Calculated properties

Crystal, Case, Theory, Remark, 0 K dissociation energy [eV]
gas-phase dissociation Mo(vinyl)F5⁻ → Mo(vinyl)F4⁻ + F, -, ωB97M-V//ωB97X-D3(BJ), not checked against measurements, 3.91
gas-phase dissociation GaH(OMe)⁺ → Ga(OMe) + H⁺, -, ωB97M-V//ωB97X-D3(BJ), not checked against measurements, 7.38
the gas-phase dissociation Fe(acac)⁻ → Fe + acac⁻, acac: acetylacetonato, ωB97M-V//ωB97X-D3(BJ), not checked against measurements, 1.15
the gas-phase dissociation SnCl3(dmae)⁺ (rearranged) → SnCl2(dmae) + Cl⁺, dmae: 2-dimethylaminoethoxo, ωB97M-V//ωB97X-D3(BJ), not checked against measurements, 8.34